First-principles data

According to r2SCAN+D3(BJ), C$_{4}$H$_{5}$N$_{3}$Se$_{5}$ (No. 2) has a bulk modulus of 8 GPa.

At the SevenNet-0 (machine-learned potential) level, In$_{4}$GaPAs$_{4}$ (No. 44) shows a bulk modulus of 47 GPa.

According to DFT (PBEsol), Nb$_{2}$Au$_{4}$Cd$_{3}$ (No. 164) has a bulk modulus of 143 GPa.

According to DFT (PBEsol), PbBiPO$_{6}$ (No. 149) has a bulk modulus of 109 GPa.